Computed values

C9H5N (space group P-1, No. 2), under 2 GPa pressure
functional: r2SCAN+D3(BJ)
calculated E_g (direct): 3.044 eV